Computed values

According to a symmetry test for piezoelectricity, orthorhombic O₇SbY₃ (Cmcm, orthorhombic) has a largest ratio of the squared effective piezoelectric coefficient e31,f to the absolute permittivity of 0.0 GPa, a hydrostatic charge constant (dh) of 0.0 pC/N, a largest shear component of the piezoelectric tensor dij of 0.0 pC/N and a largest squared coupling factor of the thickness-shear mode of 0.0 %.

At the a symmetry test for piezoelectricity level, tetragonal Ca₂CuFeO₃Se (P4/nmm, tetragonal) shows a largest ratio of the squared effective piezoelectric coefficient e31,f to the absolute permittivity of 0.0 GPa, a hydrostatic charge constant (dh) of 0.0 pC/N, a largest shear component of the piezoelectric tensor dij of 0.0 pC/N and a largest squared coupling factor of the thickness-shear mode of 0.0 %.

At the a symmetry test for piezoelectricity level, BaSb2O(BO3)2 (Pnma) shows a largest ratio of the squared effective piezoelectric coefficient e31,f to the absolute permittivity of 0.0 GPa, a hydrostatic charge constant (dh) of 0.0 pC/N, a largest shear component of the piezoelectric tensor dij of 0.0 pC/N and a largest squared coupling factor of the thickness-shear mode of 0.0 %.